DFT results

Within PET-OMat-S (machine-learned potential), Mg2Pb5Se2Te5 [R3m] is found to have a heat of formation of -0.5 eV atom⁻¹.

KLuO2 [P6_3/mmc, no. 194] (at a pressure of 10 GPa) was studied in hybrid DFT (HSE06), where its volume per atom equals 14 Å3/atom.

Within mTASK, Li9BiSb2 [Immm] (-1.5% biaxial strain in the (001) plane) is found to have a directional harmonic mean hole mass ⟨1/m_h*⟩⁻¹ of 0.323 m_e.

Within WC, Ca2GeSe4 [P2_1/m, no. 11] is found to have a directional harmonic mean hole mass ⟨1/m_h*⟩⁻¹ of 0.466 m_e.

SrMg2Sb2O8 [R-3] (+1.5% biaxial strain in the (0001) plane) was studied in hybrid DFT (HSE06), where its volume per atom equals 14 Å3/atom.

Within vdW-DF-C09, CdHgSe2 [Imma, no. 74] (remark: doubtful: it includes the strain energy of another functional's geometry) is found to have a heat of formation of -0.4 eV atom⁻¹.

CFSr [C2/m, no. 12] was studied in HSEsol, where its calculated bandgap equals 4.8 eV.

Within HSE06+BSE, BBaF5 [Pmn2_1, no. 31] (biaxially strained by +1% in the (001) plane) is found to have a ground-state direct-exciton binding energy of 2.068 eV, a photon energy of the first optically allowed exciton resonance of 7.764 eV and a real part of the complex refractive index at 589 nm with excitonic effects of 1.510.

S8TaW3 [P-6m2, no. 187] was studied in SG4, where its electronic DOS in a window of about ±0.4 eV centered on the Fermi energy equals 0.186 states/eV per atom.

K4O5W [I4, no. 79] was studied in DFT (PBEsol), where its elastic constant C33 equals 41.44 GPa, its elastic constant C44 equals 21.50 GPa, its Poisson's ratio from the Hill-averaged bulk and shear moduli equals 0.317, its speed of sound (longitudinal, polycrystalline) equals 3.325 km s⁻¹, its S-wave velocity of the polycrystalline material equals 1.720 km s⁻¹ and its θ_D from the mean sound velocity equals 221.0 K.

CoMnNi2 [I4/mmm, no. 139] was studied in DFT (r2SCAN), where its calculated bandgap equals 0.0 eV.

Within HSEsol, NbRu2Ti2V2Zr [P-4m2, no. 115] is found to have a volume per atom of 16 Å3/atom.